Q: What does ωB97M-V//PBE0-D3(BJ) give for the gas-phase reaction ZnEt2 + HF → ZnEtF + C2H6 (remark: not checked against measurements; the barrier from the reactants' complex may be much higher)?
A: The enthalpy of activation, ΔH‡, at T = 298 K for a single step, with separated reactants as the zero of enthalpy is 30.1 kJ/mol, the ΔG‡ (298 K, 1 bar), one step, relative to separated reactants is 71 kJ/mol, the ΔG‡ (500 K, 1 bar), one step, relative to separated reactants is 99 kJ/mol and the ΔG‡ (700 K, 1 bar), one step, relative to separated reactants is 128 kJ/mol.

Q: What does ωB97M-V//ωB97X-D3(BJ) give for the gas-phase abstraction Mo(PhEt)2 + H → Mo(cyclo[C(CHCH3)CHCHCHCHCH])(PhEt) + H2 (PhEt: ethylbenzene) (remark: this method missed its lab check on activation energies)?
A: The doublet TS enthalpy relative to isolated reactants (T = 298 K) is 23.2 kJ/mol.

Task: estimate the r2SCAN-D4//PBE0-D3(BJ) result for the gas-phase reaction Ti(OEt)4 + H2S → Ti(OEt)3(SH) + EtOH (remark: not checked against measurements; the saddle lies below the separated products; the barrier from the reactants' complex may be much higher).
Answer: enthalpy of activation, ΔH‡, at T = 298 K for a single step, with separated reactants as the zero of enthalpy 10.0 kJ/mol

Task: estimate the PBE0-D3(BJ) result for the gas-phase reaction Co(MeCp)(CO)2 + H2 → CoH(CO)2 + MeCpH (remark: not checked against measurements; the saddle lies below the separated products; the products need a change of spin; oxidative addition wasn't searched).
Answer: enthalpy of activation, ΔH‡, at T = 298 K for a single step, with separated reactants as the zero of enthalpy 201.7 kJ/mol and activation entropy ΔS‡ at 298 K and 1 bar, elementary step, referenced to the isolated reactants -117 J/(mol K)

Q: What does PBE0-D3(BJ)//ωB97X-D3(BJ) give for the gas-phase abstraction SnCl4 + SiH3 → SnCl3 + SiH3Cl (remark: the same calculation in ωB97M-V missed its lab check on activation energies)?
A: The doublet TS enthalpy relative to isolated reactants (T = 298 K) is -6.2 kJ/mol.

Task: estimate the CCSD(T)//PBE0-D3(BJ) result for the gas-phase reaction MoCpEt(CO)3 + SiH4 → MoCpH(CO)3 + SiH3Et (remark: not checked against measurements; oxidative addition wasn't searched).
Answer: enthalpy of activation, ΔH‡, at T = 298 K for a single step, with separated reactants as the zero of enthalpy 275.9 kJ/mol

Task: estimate the PBE0-D3(BJ)//ωB97X-D3(BJ) result for the gas-phase oxidative addition Ir(EtCp) + CH3OH → IrH(CH3O)(EtCp) (remark: the same calculation in ωB97M-V missed its lab check on activation energies; strong spin-orbit coupling is left out).
Answer: activation enthalpy at 298 K relative to the separated reactants on the triplet surface -42.8 kJ/mol

Q: What does ωB97M-V//PBE0-D3(BJ) give for the gas-phase reaction Se(NHMe)2 → SeH(NHMe) + HN=CH2 (remark: not checked against measurements)?
A: The one-step enthalpy of the transition state relative to the reactants at 298 K is 219.8 kJ/mol, the Δ‡G (one step, 298 K, 1 bar) is 219 kJ/mol, the Δ‡G (one step, 500 K, 1 bar) is 219 kJ/mol and the Δ‡G (one step, 700 K, 1 bar) is 218 kJ/mol.